Calculated properties

| formula | symmetry | system | method | remark | result |
|---|---|---|---|---|---|
| β-LiPb | Pm-3m | - | RPBE | not checked against measurements; the lattice has imaginary phonons at 295 K in one or more functionals | ballistic conductance per unit area across the (001) plane 0.735 ×10¹⁵ S/m²; ballistic conductance per unit area across the (110) plane 0.848 ×10¹⁵ S/m²; ballistic conductance per unit area across the (111) plane 0.927 ×10¹⁵ S/m²; orientation-averaged ballistic conductance per unit area 0.839 ×10¹⁵ S/m² |
| Hf₃AlN | Cmcm | r2SCAN-relaxed structure, a < c < b | r2SCAN | - | ballistic conductance per unit area across the (001) plane 0.419 ×10¹⁵ S/m²; ballistic conductance per unit area across the (100) plane 0.726 ×10¹⁵ S/m²; ballistic conductance per unit area across the (010) plane 0.222 ×10¹⁵ S/m²; ballistic conductance per unit area across the (110) plane 0.700 ×10¹⁵ S/m²; ballistic conductance per unit area across the (101) plane 0.694 ×10¹⁵ S/m²; ballistic conductance per unit area across the (011) plane 0.364 ×10¹⁵ S/m² |
| Hf₃Si₂ | P4/mbm | r2SCAN lattice parameters and atomic positions | r2SCAN | - | ballistic conductance per unit area across the (001) plane 0.589 ×10¹⁵ S/m²; ballistic conductance per unit area across the (100) plane 0.467 ×10¹⁵ S/m²; ballistic conductance per unit area across the (110) plane 0.451 ×10¹⁵ S/m²; ballistic conductance per unit area across the (101) plane 0.564 ×10¹⁵ S/m²; ballistic conductance per unit area across the (111) plane 0.550 ×10¹⁵ S/m² |
| RbAu₅ | P6/mmm | r2SCAN lattice parameters and atomic positions | r2SCAN + SOC | - | ballistic conductance per unit area across the (0001) plane 0.413 ×10¹⁵ S/m²; ballistic conductance per unit area across the (10-10) plane 0.330 ×10¹⁵ S/m²; ballistic conductance per unit area across the (11-20) plane 0.335 ×10¹⁵ S/m²; ballistic conductance per unit area across the (10-11) plane 0.411 ×10¹⁵ S/m² |